Computed values

[r²SCAN+D3(BJ)] TaW3S5Se3 [Cm], +1% biaxial strain parallel to (100): N(E) within ~0.4 eV of E_F = 0.232 states/eV per atom, E_strained − E_unstrained = 3.035 meV/atom, average in-plane normal stress (+ tensile, − compressive) = 2.607 GPa
[PBEsol] ScCuS2 [R-3m]: electron effective mass m* = 0.65 m0
[PBEsol] Hf3V [Cmcm]: volume = 19 Å3/atom
[r2SCAN] Au5Al [Pmmn] (remark: doubtful): N(E) within ~0.4 eV of E_F = 0.253 states/eV per atom
[EV93] YAgSn2S4 [P2/m]: calculated direct band gap = 1.039 eV
[PBEsol] MoCo2Ti [I4/mmm], at a pressure of 2.5 GPa: N(E) within ~0.2 eV of E_F = 1.098 states/eV per atom, mean Fermi velocity ⟨v_F⟩ = 3.415 10⁵ m/s
[rMS-RPBEl] Y5SiS4 [I4/m] (remark: doubtful: it includes the strain energy of another functional's geometry): E_f = -1.8 eV atom⁻¹
[PET-OMat-S (machine-learned potential)] ZrRuCoGa [F-43m]: longitudinal acoustic velocity (polycrystalline average) = 5.622 km s⁻¹, shear sound speed (polycrystalline) = 2.968 km s⁻¹, Debye temperature from elastic wave velocities = 402.4 K
[PET-MAD-S 1.6 (machine-learned potential)] Ba4AsTe2I [I4/mmm]: softest optical mode frequency at q = 0 (negative if unstable) = 37.25 cm^-1
[PBEsol] RbLiSe [P4/nmm], uniaxial ε_[100] = +2.4%, ε_⊥ = 0: calculated direct band gap = 2.348 eV
[WC] Ge6TeSe3S2 [P1]: calculated E_g = 0.2 eV
[r²SCAN+D3(BJ)] C4H5NO3 [P212121], at a pressure of 4 GPa (remark: doubtful): hole eff. mass (directional harmonic avg.) = 6.570 m0
[r2SCAN] BaAg2MnSe4 [I222]: E_f = -0.8 eV atom⁻¹
[LDA] In3Ga4AlP8 [Pm]: hole eff. mass (directional harmonic avg.) = 0.195 m0
[OFR2] RuCoNi2 [Imm2]: net spin moment = 0.9 μ_B/atom
[PBEsol] Rh4Ni3 [Cm]: volume = 12 Å3/atom
[r2SCAN] TiV3C3 [R3m]: calculated E_g = 0.0 eV
[MACE-MPA-0 (machine-learned potential)] LaNb2Al4 [I4/mmm]: E_f = -0.4 eV atom⁻¹
[HISS] YScTi2V2Ir4 [C222]: N(E) within ~0.2 eV of E_F = 0.446 states/eV per atom
[SevenNet-0 (machine-learned potential)] In3IrO [R-3c]: softest optical mode frequency at q = 0 (negative if unstable) = -81.08 cm^-1
[PBEsol] K2AgAuS2 [P-6m2]: volume = 24 Å3/atom
[PBEsol] TaTi2 [Cmmm]: N(E) within ~0.2 eV of E_F = 1.963 states/eV per atom
[r2SCAN] MgZrPd2 [Cmmm]: volume = 17 Å3/atom
[LDA] TiWMoCo [Imm2], +1% uniaxial deformation along [010]: calculated E_g = 0.0 eV